Simulation summary

We ran r2SCAN+rVV10 on Pd8ReSe15 in P1, #1 and found that its ρ_calc is 7.67 g cm⁻³, its energy relative to the most stable decomposition products is 186 meV per atom, its energy of cohesion is 3.67 eV atom⁻¹ and its density of states at the Fermi level is 0.53 per eV per atom.